Simulation summary

Ga2Pd2MgCa (P-3m1) by r2SCAN → field gradient Vzz (Ga) 6.65 ×10²¹ V/m², field gradient's asymmetry (Ga) 0.00, quadrupole coupling size (Ga) 27.5 MHz, highest NQR line (Ga) 13.8 MHz
Ru2Ca2B2C (C2/m) by r2SCAN → unscreened plasma energy of free electrons 3.19 eV, least unscreened plasma energy over polarisations 1.65 eV, lowest plasmon 12.78 eV, sunlight absorbed by an opaque piece 56 %, daylight through a 10 nm film 35 %, width of hyperbolic range 0.00 eV
double perovskite SmSr2SbO6 by r2SCAN → field gradient Vzz (Sr) -4.91 ×10²¹ V/m², field gradient's asymmetry (Sr) 0.23, quadrupole coupling size (Sr) 36.2 MHz, highest NQR line (Sr) 6.01 MHz, field gradient Vzz (Sb) 1.03 ×10²¹ V/m², field gradient's asymmetry (Sb) 0.97
lanthanum cobalt oxyphosphide (P4/nmm) by r2SCAN → electrons per atom (filled shells, P 3p) 3.7, band centre from the Fermi level (filled shells, P 3p) -4.16 eV, electrons per atom (filled shells, O 2p) 4.6, band centre from the Fermi level (filled shells, O 2p) -3.92 eV
Mg7Ag2Au2 (Imm2) by r2SCAN → formation energy -0.3 eV/atom
K3PuO4(OH)2·2H2O (P21/c) by HSE06 → calculated least direct gap 3.87 eV
HfTaNb (I4mm) by r2SCAN → bulk modulus 145 GPa
C4H14Na2O9S4 (Pc) by r²SCAN+rVV10 → bulk over shear modulus 2.14, longitudinal sound speed 4.28 km/s, transverse sound speed 2.30 km/s, mean sound speed 2.57 km/s, Debye temperature 353 K, minimum lattice thermal conductivity 1.1 W/(m K)
Ti2Ni3Zn (P4/mmm) by r2SCAN → states at the Fermi level per eV per atom of its element (Ti 3d) 1.23, states at the Fermi level per eV per atom of its element (Ni 3d) 0.60, states at the Fermi level per eV per atom of its element (Zn 3d) 0.010
InNd3S6 (Pnnm) by r²SCAN shifted to the HSE06 gap → refractive index at 589 nm (along a) 2.84, refractive index at 589 nm (along b) 2.97, refractive index at 589 nm (along c) 2.89
C12H10Br2N2 (P21/c) by r²SCAN+rVV10 → distance to the next valence band 0.00 eV
InCoLa3S7 (P63) by r2SCAN → band centre from the valence band top (filled shells, In 5s) -6.55 eV, electrons per atom (filled shells, In 5p) 1.6, electrons per atom (filled shells, S 3p) 4.7, band centre from the valence band top (filled shells, S 3p) -2.20 eV
ZnNiCa (C2/m) by r2SCAN → plasma frequency 4.57 eV, rms Fermi velocity 5.42 ×10⁵ m/s, resistivity times mean free path 13.5 ×10⁻¹⁶ Ω m², lowest plasma frequency 3.07 eV, highest plasma frequency 5.34 eV, resistivity times mean free path along best axis 9.92 ×10⁻¹⁶ Ω m²
SrNa5Br7 (Cmcm) by r²SCAN+rVV10 → mean Bader basin volume (Na) 9.4 Å³, mean Bader basin volume (Sr) 19.7 Å³, mean Bader basin volume (Br) 40.9 Å³
Rh2RuY3 (Cmmm) by r2SCAN → states at the Fermi level per eV per atom of its element (Y 4d) 0.27, states at the Fermi level per eV per atom of its element (Ru 4d) 0.27, states at the Fermi level per eV per atom of its element (Rh 4d) 0.23
YAsP4 (P21/m) by r2SCAN → calculated least direct gap 0.93 eV
cobalt monoboride (Pnma) by r2SCAN → elastic constant (C11) 447 GPa, elastic constant (C12) 238 GPa, elastic constant (C13) 234 GPa, elastic constant (C22) 527 GPa, elastic constant (C23) 234 GPa, elastic constant (C33) 567 GPa
Pt8Ni2Fe (C2/m) by r2SCAN → log moment slope with log volume 0.83, hydrostatic bulk modulus 243 GPa
Rh3Mg2Y (P-3m1) by r2SCAN → elastic constant (C11) 195 GPa, elastic constant (C12) 85.1 GPa, elastic constant (C13) 83.0 GPa, elastic constant (C33) 195 GPa, elastic constant (C44) 51.3 GPa, elastic constant (C14) 5.4 GPa
Sc3SeS3 (I4132) by r2SCAN → volume 21 Å³/atom
Ba2InRhO6 (Fm-3m) by r2SCAN → shear modulus 80.4 GPa, Young's modulus 205 GPa, Poisson ratio 0.28, density 7.07 g/cm³, hydrostatic bulk modulus 153 GPa, universal anisotropy index 0.02
NbBa3P4 (Pnma) by HSE06 → calculated band gap 0.0 eV
FeB2O4 (P-1) by r²SCAN+U → bulk modulus 177 GPa
AgRhLa4 (C2/c) by r2SCAN → plasma frequency 2.14 eV, rms Fermi velocity 2.36 ×10⁵ m/s, resistivity times mean free path 27.2 ×10⁻¹⁶ Ω m², lowest plasma frequency 2.00 eV, highest plasma frequency 2.27 eV, resistivity times mean free path along best axis 24.0 ×10⁻¹⁶ Ω m²